DFT results

Task: estimate the optB86b-vdW on r2SCAN geometries result for Pt on Si's site in Mo3Si (space group Pm-3n) (remark: not checked against measurements).
Answer: solution energy (against bulk Pt and bulk Si) 0.77 eV

Q: What does RPBE on r2SCAN geometries give for a substitutional bismuth impurity at the cobalt site (BiCo) in CoSi2 (space group Fm-3m, No. 225) (remark: not checked against measurements)?
A: The solution energy (against bulk Bi and bulk Co) is 5.02 eV.

Q: What does PBEsol on r2SCAN geometries give for Ge on Pt's site in PtAl2 (space group Fm-3m) (rich limits set by the pure elements or spontaneous vacancies, ignoring other compounds) (remark: not checked against measurements)?
A: The solution energy (Pt-rich, Ge from bulk Ge) is 1.85 eV and the solution energy (Al-rich, Ge from bulk Ge) is -0.75 eV.

Q: What does r²SCAN give for a substitutional manganese impurity at the silicon site (MnSi) in Ti3SiC2 (space group P63/mmc, No. 194) (remark: not checked against measurements)?
A: The solution energy (against bulk Mn and bulk Si) is 1.19 eV.